First-principles data

We ran optB86b-vdW on chalcopyrite InCuTe<sub>2</sub> and found that its formation enthalpy is -0.21 eV/atom. As measured, it has a formation enthalpy of -107.1 kJ/mol. When covellite CuS is calculated with revTPSS, the formation enthalpy is -0.05 eV/atom. In experiments on it, the formation enthalpy is -53.1 kJ/mol (covellite, 298.15 K). When α-Sb<sub>2</sub>Te<sub>3</sub> is calculated with r2SCAN meta-GGA, the formation enthalpy is -0.13 eV/atom. Measurements on Sb2Te3 (R-3m) find a formation enthalpy of -56.5 kJ/mol, or -0.117 eV/atom (rhombohedral, 298 K). We ran rVV10 on rhombohedral BiFeO3 [R3c] and found that its formation enthalpy is -1.40 eV/atom. We ran optB88-vdW on MnBaF<sub>4</sub> [Cmc2<sub>1</sub>, #36] and found that its formation enthalpy is -3.34 eV/atom. When rocksalt LiBr [Fm-3m, #225] is calculated with PBE+D3, the formation enthalpy is -1.60 eV/atom. As measured, it has a formation enthalpy of -350 kJ/mol (cubic). When trirutile-type Ta<sub>2</sub>MgO<sub>6</sub> is calculated with r2SCANh, the formation enthalpy is -3.15 eV/atom. We ran DFT (PBEsol) on gamma-CuBr [F-43m, #216] and found that its formation enthalpy is -0.22 eV/atom. Experimentally, CuBr (F-43m) has a formation enthalpy of -104.6 kJ/mol (298 K). When B20 RuGe [P2<sub>1</sub>3, #198] is calculated with MS2, the formation enthalpy is -0.38 eV/atom. We ran DFT (PBE) on Ba<sub>6</sub>Al<sub>4</sub>B<sub>14</sub>O<sub>33</sub> [P-1, #2] and found that its formation enthalpy is -2.75 eV/atom. When Pb<sub>2</sub>Pd [I4/mcm, #140] is calculated with BEEF-vdW, the formation enthalpy is -0.19 eV/atom. When cubic perovskite CaCsCl<sub>3</sub> is calculated with r2SCANh, the formation enthalpy is -2.64 eV/atom.